Simulation summary

formula  space group  system  functional  remark  result  measured
Ag<sub>2</sub>CrIO<sub>6</sub>  R3  -  DFT (r2SCAN)  -  E<sub>form</sub> -0.8 eV/atom  -
(NO2)(SO3F)  R3m  -  rev-vdW-DF2  -  mass per unit volume 2.11 g/cc; decomposition energy (negative if stable) 27 meV/atom  -
RbMn<sub>4</sub>O<sub>8</sub> (rubidium manganese oxide)  Cm  -  r2SCANh  -  largest local moment 3.24 μB; saturation magnetization 0.08 T  -
Ra8Sn3Bi  Pm-3m  -  DFT (r2SCAN)  the magnetic order is undecided  largest local moment 0.02 μB; saturation magnetization 0.02 T; abs(P(E<sub>F</sub>)) 68 %  -
K<sub>2</sub>(NO<sub>3</sub>)(N<sub>3</sub>)  Pmc2<sub>1</sub>  -  r2SCAN+rVV10  -  theoretical bandgap energy 2.3 eV  -
BaWO<sub>3</sub>F<sub>2</sub>  Pmmn  -  hybrid DFT (HSE06)  -  ion-clamped dielectric constant 3.15; wavenumber of the lowest optical phonon at the Γ point -20 1/cm; highest optical phonon frequency for q → 0 including the nonanalytic term 1019 1/cm  -
Sc<sub>2</sub>Si<sub>4</sub>O<sub>11</sub>  C2  -  DFT (r2SCAN)  -  compression modulus 114 GPa  -
KIO<sub>3</sub>  R3c  -  DFT (r2SCAN)  -  max. k_t² 46.7 %; maximum longitudinal piezoelectric strain coefficient 72.9 pC/N; largest e<sub>33</sub> over all crystal orientations 1.35 C m⁻²; largest transverse piezoelectric stress coefficient e<sub>31</sub>,f of a film clamped in plane 0.58 C m⁻²; maximum longitudinal piezoelectric voltage coefficient 434.1 mV m/N; maximum piezoelectric energy-harvesting FOM (e<sub>31</sub>,f)²/(ε_0ε_r) 2.2 GPa  -
K2AgAuS2  P21/c  -  r2SCANh  without LO-TO splitting  top zone-centre optical mode 340 1/cm  -
intermetallic AcMg<sub>2</sub>Cd<sub>4</sub>  I4/mmm  -  DFT (r2SCAN)  -  net spin moment 0.0 μ_B/atom  -
CuGaAlF<sub>7</sub> (copper gallium aluminum fluoride)  P-1  -  r2SCAN+D4  -  E<sub>form</sub> -2.9 eV/atom  -
intermetallic TiV<sub>2</sub>  P6/mmm  -  DFT (r2SCAN)  -  cell volume per atom 15 Å³/atom  -
Zr<sub>4</sub>N<sub>3</sub>H  Pm-3m  -  DFT (r2SCAN)  -  cell volume per atom 12 Å³/atom  -
AgRh<sub>2</sub>Ir<sub>3</sub>Sb<sub>4</sub>Te<sub>2</sub>Se<sub>6</sub>  P-1  -  r2SCAN+rVV10  -  shear modulus of elasticity 68 GPa; elastic modulus (E) 173 GPa  -
Ca6La6ScGa6Al6Hf6SbO48  R-3  -  DFT (r2SCAN)  -  cell volume per atom 13 Å³/atom  -
BaCaPH(10-11) slab  R3m  -  r2SCAN+rVV10  perhaps lowered by a distortion  surface energy γ 0.5 J m⁻²  -
Ga3Al5O12  Cm  -  r2SCAN, harmonic  -  lowest zone-center optical phonon frequency from r2SCAN (imaginary modes shown as negative) 87 1/cm; highest zone-centre mode frequency from r²SCAN, neglecting LO–TO splitting 863 1/cm; ω<sub>min</sub> at cell-doubling q-points (r2SCAN, negative if imaginary) 62 1/cm; frequency of the most unstable phonon mode from r2SCAN (negative, or 0 if all modes are stable) 0 1/cm; max. phonon freq. (r2SCAN) 890 1/cm; first moment of the normalized r2SCAN phonon density of states 459 1/cm  -
intermetallic DyScHfRu<sub>3</sub>  P4mm  -  DFT (r2SCAN)  -  bulk resistivity at room temperature 6 μΩ cm  -
Al<sub>3</sub>SiCN<sub>3</sub>(010) slab  Pmn2<sub>1</sub>  -  DFT (r2SCAN)  -  surface energy γ 2.0 J m⁻²  -
LuScAl<sub>2</sub>O<sub>6</sub> (lutetium scandium aluminum oxide)  Pmc2<sub>1</sub>  -  MPB, on r2SCAN with the gap of HSE06  -  shortest anomalous-dispersion wavelength λ<sub>min</sub> of a waveguide 516 nm  -
Cu<sub>2</sub>AgSi<sub>3</sub>P<sub>3</sub>S<sub>3</sub>(11-20) slab  P31m  -  DFT (r2SCAN)  -  surface energy γ 0.7 J m⁻²  -
periclase (MgO)  -  temperature: 300, grain: 1  hybrid DFT (HSE06)  -  lattice thermal conductivity along the most conductive direction at room temperature from the Boltzmann transport equation with HSE06 54.38 W/m-K; directionally averaged lattice thermal conductivity κ<sub>L</sub> of the isotopically pure crystal at room temperature from the HSE06 phonon BTE 61.10 W/m-K; proportion of heat-carrying phonon scattering due to 4-phonon interactions at room temperature (Peierls-Boltzmann equation, HSE06 hybrid functional) 10.0 %; phonon mean free path at 50% cumulative lattice thermal conductivity at room temperature (BTE, HSE06) 42.7 nm; a-axis lattice thermal conductivity at room temperature (BTE, HSE06) 54.38 W/m-K; κ<sub>lat</sub> along the b axis at room temperature from the phonon Boltzmann equation in HSE06 54.38 W/m-K  thermal conductivity 37 W/(m K) (magnesia, 298 K)
Tb12P3Se10  R-3m  -  r2SCAN, from the optical spectrum  -  plasma frequency of the conduction electrons 3.30 eV  -
TaBO4  I41/amd  -  hybrid DFT (HSE06)  -  net spin moment 0.0 μ_B/atom  -
ScFeC2  P4/nmm  -  DFT (r2SCAN)  -  largest local moment 2.14 μB; saturation magnetization 0.00 T; abs(P(E<sub>F</sub>)) 0.00 %; lowest energy among non-FM spin configurations, referenced to FM -73 meV per magnetic atom  -
SmPd5Zn2  I4/mmm, No. 139  -  DFT (r2SCAN)  -  bulk resistivity at room temperature 16 μΩ cm  -
Cs<sub>3</sub>KSnO<sub>4</sub> (cesium potassium tin oxide)  Cc  -  DFT (r2SCAN)  -  net spin moment 0.0 μ_B/atom  -
Y<sub>3</sub>CO  C2  -  DFT (r2SCAN)  -  mass per unit volume 5.20 g/cc; E<sub>coh</sub> per atom 6.11 eV/atom; density of states at the Fermi energy 0.408 per eV per atom  -
Ta2N  P-31m  (10-10) surface  DFT (r2SCAN)  -  E<sub>vac</sub> − E<sub>F</sub> 3.4 eV  -
Hf4TaN4  I4/m  -  Eliashberg theory (on r2SCAN's linear response, with PBEsol's spin-orbit correction)  -  linear specific heat coefficient γ<sub>el</sub> (r2SCAN, incl. any SOC correction) 8.80 mJ/(mol K²); anisotropic Migdal–Eliashberg critical temperature T<sub>c</sub> (r²SCAN, SOC-corrected where applicable) 1.5 K; λ<sub>ep</sub> 0.48; isotropic Migdal–Eliashberg critical temperature 1.4 K; intrinsic London penetration depth from r²SCAN, with any correction for spin-orbit coupling 68 nm; clean-limit coherence length (r2SCAN, with any SOC correction) 301 nm  -
La4LuSc2AlO12  P-1  -  DFT (r2SCAN)  -  cell volume per atom 13 Å³/atom  -
K<sub>2</sub>Ti<sub>4</sub>O<sub>9</sub> (potassium titanium oxide)  C2/c  -  r2SCAN+U  -  cell volume per atom 13 Å³/atom  -